formula, symmetry, system, method, relative energy vs. the Pm ordering with 60% heteroatomic pairs [meV per atom]
ordered In0.25Ga0.375Al0.375N, "Pm, monoclinic", ordered Pm structure with 53% unlike-atom pairs, PET-OMat-S (machine-learned potential), -0.484